First-principles data

| Formula | Space group | System | Functional | Remark | net μ$_{spin}$ per cell [μ_B] | Largest atomic spin magnetic moment [μ_B] |
|---|---|---|---|---|---|---|
| WSeTe | P6$_3$mc, no. 186 | vanadium at the W position, -1.5% (0001) epitaxial strain, dopant fraction 1/8 | PBE | doubtful: the moment doesn't fit the electron count, so bands are partly filled on this k-mesh | 0.540 | 0.342 |